First-principles data

1. the reaction CH3CH2I* → C2H5* + I* on Ir(111) precovered with 1.9 (EtCp) per nm², 1.61 nm² cell: rev-vdW-DF2 (remark: further bonds break past the saddle) C-I distance in the transition state (breaking bond) 2.66 Å, magnitude of the transition state's imaginary frequency (rigid slab) 122 cm-1, net Bader charge on the adsorbate in the transition state 0.07 e, zero-point correction to the forward barrier -0.13 eV